Computed values

Formula; System; Method; Remark; log10 of the ratio of the uptake rate on Cu(111) to that on HfO2 at 150 °C; log10 of the ratio of the uptake rate on Cu(111) to that on HfO2 at 250 °C
clean Cu(111) vs. amorphous HfO2 with 6.7 OH/nm²; "initial uptake of (cyclopentadienyl)tris(dimethylamido)hafnium after the inhibitor methanesulfonic acid (100 Pa; a full layer wherever it stays), precursor partial pressure 10 Pa"; transition-state theory on optB88-vdW//r2SCAN+rVV10 (no better than guessing on published processes); "r2SCAN+rVV10 missed its lab check on sticking probabilities; first steps on ideal surfaces, not a film's selectivity; one patch of a glass that a learned potential made; this approach missed its lab check on selectivity; uptake on Cu(111) is rough; uptake on HfO2 is rough"; 6.3; 6.0